First-principles data

When monoclinic ZnBe$_{2}$Se$_{3}$ in Cc is calculated with r²SCAN+rVV10, the calculated Kane energy E$_{P}$ of the lowest direct interband transition is 0.00 eV.

We ran DFT (r2SCAN) on rhombohedral ordered ZnSe$_{0.8}$S$_{0.2}$ in R3m and found that its calculated Kane energy E$_{P}$ of the lowest direct interband transition is 6.71 eV.

When tetragonal AlTa$_{2}$O$_{6}$ in P4$_{2}$/mnm (gap: HSE06, wavelength: 589, thickness: 500) is calculated with DFT (r2SCAN), the calculated Kane energy E$_{P}$ of the lowest direct interband transition is 0.09 eV.

We ran DFT (r2SCAN) on triclinic GaSiO$_{3}$ in P1 (gap: HSE06, wavelength: 248, thickness: 500) and found that its calculated Kane energy E$_{P}$ of the lowest direct interband transition is 3.47 eV.

When monoclinic Ba$_{3}$IrO$_{6}$ in C2/m is calculated with DFT (r2SCAN), the calculated Kane energy E$_{P}$ of the lowest direct interband transition is 0.01 eV.

When K2CuNbSe4 in Fddd (gap: HSE06, wavelength: 589, thickness: 500) is calculated with DFT (r2SCAN), the calculated Kane energy E$_{P}$ of the lowest direct interband transition is 0.08 eV.

When α-As2Te3 in C2/m is calculated with r²SCAN+rVV10, the calculated Kane energy E$_{P}$ of the lowest direct interband transition is 2.27 eV.

When monoclinic Cu2GeS3 in Cc is calculated with DFT (r2SCAN), the calculated Kane energy E$_{P}$ of the lowest direct interband transition is 1.24 eV.

We ran r²SCAN+rVV10 on Al5As3Se3 in Pmm2 (gap: HSE06, wavelength: 589, thickness: 500) and found that its calculated Kane energy E$_{P}$ of the lowest direct interband transition is 0.02 eV.

We ran r²SCAN+U on orthorhombic LiMnTiO$_{4}$ in Imma (gap: HSE06, wavelength: 589, thickness: 50) and found that its calculated Kane energy E$_{P}$ of the lowest direct interband transition is 0.00 eV.

When tetragonal AgCuAl$_{2}$Te$_{4}$ in I$\bar{4}$ is calculated with DFT (r2SCAN), the calculated Kane energy E$_{P}$ of the lowest direct interband transition is 2.79 eV.

When monoclinic RbLaW$_{2}$O$_{8}$ in C2/m is calculated with DFT (r2SCAN), the calculated Kane energy E$_{P}$ of the lowest direct interband transition is 0.04 eV.

We ran DFT (r2SCAN) on stannite-type CZGeS (gap: HSE06, wavelength: 589, thickness: 500) and found that its calculated Kane energy E$_{P}$ of the lowest direct interband transition is 1.91 eV.

We ran DFT (r2SCAN) on orthorhombic TiGeO$_{4}$ in Cmmm and found that its calculated Kane energy E$_{P}$ of the lowest direct interband transition is 0.00 eV.

We ran DFT (r2SCAN) on monoclinic double perovskite Sr$_{2}$YNbO$_{6}$ (gap: HSE06, wavelength: 589, thickness: 500) and found that its calculated Kane energy E$_{P}$ of the lowest direct interband transition is 0.00 eV.

When monoclinic FeO in C2/c (gap: HSE06, wavelength: 496, thickness: 200) is calculated with r²SCAN+U, the calculated Kane energy E$_{P}$ of the lowest direct interband transition is 0.00 eV.